Computed values

compound, symmetry, theory, remark, result
B3N2As, No. 155, GFN1-xTB (tight binding), doubtful: it relaxed to a cell whose proportions differ from the given one's by over 8%, m_e* 1.04 m₀
Cs3AuC4N4, No. 161, DFT (r2SCAN), -, volume per atom 25 Å^3/atom